DFT results

monoclinic TiTa5C5Si [Cm, No. 8], C_i (q = 0), 36-atom cell, chemical potentials of the pure elements; DFT (r2SCAN); defect formation enthalpy ΔHf: 1.74 eV